Simulation summary

- hexafluorobutadiene adsorbed on bare Si(100), with buckled dimers (p(2×2)), coverage 0.85 per nm², intact: ωB97M-V//r²SCAN+rVV10 (remark: the same calculation in r2SCAN+rVV10 missed its lab check) adsorbate binding energy Eb (more negative = stronger binding) -3.61 eV
- MeCHO adsorbed on amorphous SiO2 with 4.1 OH per nm², coverage 0.69 per nm², intact: ωB97M-V//r²SCAN+rVV10 (remark: the same calculation in r2SCAN+rVV10 missed its lab check; one small patch, and a learned potential made the glass; the surface is metastable, as it has a lower form; at best metastable, as a reacted form is lower in r2SCAN+rVV10) adsorbate binding energy Eb (more negative = stronger binding) -0.96 eV
- ZrCl4 adsorbed on hydroxylated monoclinic HfO2(-111), with 2.3 terminal OH and 2.3 bridging OH per nm², coverage 0.76 per nm², intact: r²SCAN+rVV10 (remark: not checked against measurements; at best metastable, as a reacted form is lower in r2SCAN+rVV10; a bond of the surface opens) adsorbate binding energy Eb (more negative = stronger binding) -3.03 eV
- SiHCl3 adsorbed on β-Si3N4(0001) with 6.0 NH2 and 6.0 NH per nm², coverage 0.67 per nm², intact: ωB97M-V//r²SCAN+rVV10 (remark: not checked against measurements) adsorbate binding energy Eb (more negative = stronger binding) -0.72 eV
- N2H4 adsorbed on Ru(0001) precovered with 1.3 (Cp) per nm², 1.59 nm² cell: optB88-vdW//rev-vdW-DF2 (remark: the same calculation in rev-vdW-DF2 missed its lab check on clean surfaces) adsorption energy ΔE_ads (exothermic negative) -1.40 eV
- Mo(C6H6)2* on O-precovered Mo(110), 11.4 O nm⁻², 1.75 nm² cell: rev-vdW-DF2 (remark: this method missed its lab check on clean surfaces; includes a transfer of charge that depends on the cell, and is probably overstated; the layer has a lower arrangement that the search missed) adsorption energy ΔE_ads (exothermic negative) -1.84 eV
- EtNH2 adsorbed on bare α-Al2O3(0001), coverage 0.73 per nm², intact: rev-vdW-DF2//r²SCAN+rVV10 adsorbate binding energy Eb (more negative = stronger binding) -1.98 eV
- CH3CH2CH3 adsorbed on (10-11)-oriented ε-TaN terminated by nitrogen atoms: optB88-vdW//rev-vdW-DF2 (remark: the same calculation in rev-vdW-DF2 missed its lab check) adsorption energy ΔE_ads (exothermic negative) -0.75 eV, E_form using CH4 gas and H2 gas as references 0.59 eV